Calculated properties

r²SCAN molecular dynamics run on NH2- and NH-containing a-Si3N4 in a rearranged atomic configuration, recoil ejection of NH from the surface, recoil group: whole NH, direction: outward normal, N-Si bonds to surface: 2, depth of group's N below highest atom: 2.12 Å, cell: 1.16 nm², temperature: 0 K (remark: not checked against measurements; a learned potential made the glass) finished: outward kinetic energy left to the NH once it has escaped (estimated after a recoil of 10.53 eV) = 0.67 eV